Simulation summary

Task: estimate the RPBE-D3//r²SCAN+rVV10 result for InMe2(OiPr) adsorbed on α-cristobalite SiO2(101) with 4.9 single silanols per nm² (molecular adsorption, coverage 0.61 nm⁻²) (remark: the same calculation in r2SCAN+rVV10 missed its lab check; counts from the monomer, though the vapour can be largely dimers; at best metastable, as a reacted form is lower in r2SCAN+rVV10).
Answer: adsorption energy, negative when adsorption is favourable -1.35 eV